According to r2SCAN+rVV10, YHBr2 in R3m has a mean Bader charge (Y) of 2.01 e, a mean Bader charge (H) of -0.64 e and a mean Bader charge (Br) of -0.68 e.
According to r²SCAN, rhombohedral Cu1 Pd1 Pt2 in R3̄m, No. 166 has a mean Bader charge (Pd) of 0.09 e, a mean Bader charge (Pt) of -0.23 e and a mean Bader charge (Cu) of 0.37 e.
According to r2SCAN+rVV10, C11H19NO4 in P1 has a mean Bader charge (C) of 0.45 e, a mean Bader charge (H) of 0.06 e, a mean Bader charge (O) of -1.23 e and a mean Bader charge (N) of -1.24 e.
According to r²SCAN, rhombohedral Al1 Ga1 O2 in R3̄m, No. 166 has a mean Bader charge (Ga) of 0.67 e, a mean Bader charge (Al) of 2.59 e and a mean Bader charge (O) of -1.63 e.
According to r²SCAN, hexagonal Mn12 Sc2 Si7 in P6̄, No. 174 has a mean Bader charge (Sc) of 1.59 e, a mean Bader charge (Mn) of 0.30 e and a mean Bader charge (Si) of -0.97 e.
According to r²SCAN, monoclinic Cs2 Ga1 O3 Rb1 in C2/m, No. 12 has a mean Bader charge (Cs) of 0.80 e, a mean Bader charge (Rb) of 0.83 e, a mean Bader charge (Ga) of 1.78 e and a mean Bader charge (O) of -1.40 e.
According to r²SCAN, orthorhombic Co1 Ge1 Nb1 in Pnma, No. 62 has a mean Bader charge (Nb) of 1.16 e, a mean Bader charge (Co) of -0.39 e and a mean Bader charge (Ge) of -0.77 e.
At the r²SCAN level, monoclinic Cs1 H8 La1 N4 in Cc, No. 9 shows a mean Bader charge (Cs) of 0.83 e, a mean Bader charge (La) of 2.14 e, a mean Bader charge (N) of -1.37 e and a mean Bader charge (H) of 0.31 e.
At the r2SCAN+rVV10 level, monoclinic Ca2 Sb1 Se1 in C2/m, No. 12 shows a mean Bader charge (Ca) of 1.45 e, a mean Bader charge (Sb) of -1.38 e and a mean Bader charge (Se) of -1.51 e.
At the r²SCAN level, rhombohedral Ir2 Pd1 Sc4 in R3̄m, No. 166 shows a mean Bader charge (Sc) of 1.55 e, a mean Bader charge (Ir) of -2.50 e and a mean Bader charge (Pd) of -1.20 e.
At the r²SCAN level, tetragonal Ge4 Ti5 in P4₁2₁2, No. 92 shows a mean Bader charge (Ti) of 1.23 e and a mean Bader charge (Ge) of -1.53 e.
According to r²SCAN, Ta2CoB2 in P4/mbm has a mean Bader charge (Ta) of 1.40 e, a mean Bader charge (Co) of -0.25 e and a mean Bader charge (B) of -1.27 e.